## MgSiN2 (magnesium silicon nitride) (R-3m)
PBE+D3(BJ) results
total energy with respect to the Pna21 structure: 219.3 meV per atom

## ZnGeN2 (zinc germanium nitride) (P3m1)
PET-MAD-S 1.6 (machine-learned potential) results
total energy with respect to the Pna21 structure: 196.5 meV per atom